{"formula": "melt-quenched amorphous InGaZnO₄ (quench rate 3 K/ps)", "case": "Ga atom (neighbours O at 1.81, 1.82 and 1.92 Å; H at 1.66 Å; nearest metal Zn at 3.05 Å; 1.66 Å from the defect) at an O vacancy holding two H (charge 0; as two H on metals; the missing O was bonded to 2 In and 1 Ga; nearest metals Ga at 1.9 Å, In at 2.0 Å, In at 2.5 Å, Zn at 3.1 Å and Ga at 3.4 Å)", "xc": "r2SCAN ΔSCF", "remark": "not checked against measurements; a learned potential made the glass", "EB(Ga 2p) − ⟨EB(Ga 2p, defect-free film)⟩ [eV]": 0.22}